DFT results

According to DFT-PBEsol, a (110) slab of WSiO4 (space group I4_1md, No. 109) (t_film = 8.7 Å) has an EA of 4.41 eV.
According to RPBE+D3, an atomically thin sheet of BiSb3Se2Te4 (space group Cm, No. 8) (2L) (remark: doubtful) has an EA of 4.01 eV.
At the DFT-r2SCAN level, an atomically thin sheet of TiSSe (space group P6_3mc, No. 186) (layer count 1) shows an EA of 5.72 eV.
At the HSE06@PBE level, a (010) slab of Al3PAsSb (space group Cm, No. 8) (t_film = 4.1 Å) shows an EA of 3.43 eV.
According to DFT-PBEsol, a (001) slab of RbSO2F (rubidium fluorosulfite) (space group P2_1/m, No. 11) (t_film = 13.6 Å) has an EA of 2.26 eV.
According to revPBE, a sheet of Sc2Ge2S5 has an EA of 4.93 eV.
At the DFT (LDA) level, a (100) slab of Ga2AlAs3 (space group Imm2, No. 44) (t_film = 10.0 Å) shows an EA of 4.51 eV.
According to DFT-PBEsol, the (110) surface of SnSiGe2 (space group I-42d) (6.3 Å film, hydrogen-capped) has an EA of 3.52 eV.
At the r²SCAN+rVV10 level, an atomically thin sheet of CdCl2-type cobalt chloride (3L) shows an EA of 5.36 eV.
According to HSE06@PBE, a (010)-oriented slab of BaSnS2 (ca. 12 Å thick, outermost barium exchanged for calcium) has an EA of 2.31 eV.
Measurements on ZrO2 (phase not stated) find an electron affinity of 2.4 eV. At the DFT-r2SCAN level, a (010) slab of ZrO2 (zirconia) (space group Pnma, No. 62) (t_film = 6.0 Å) shows an EA of 2.21 eV.
According to DFT (LDA), a sheet of GeBiSbTe4 (space group R3m) (1 layer) (remark: doubtful) has an EA of 4.64 eV.